Simulation summary

compound; space group; method; result
intermetallic NbMoPt14; P4/mmm; r2SCAN meta-GGA; density of states at the Fermi energy including spin-orbit interaction 0.90 per eV per atom
intermetallic Sr3ScZn4; P4/mmm; r2SCAN meta-GGA; "mean Bader atomic volume of strontium 21.3 Å3; mean Bader atomic volume of scandium 13.9 Å3; mean Bader atomic volume of zinc 32.3 Å3"
sodium europium fluoride Na3EuF7; Cm; r2SCAN meta-GGA; formation energy from the elements -3.1 eV atom⁻¹
palladium telluride Pd4Te; Fdd2; r2SCAN meta-GGA; B0 136 GPa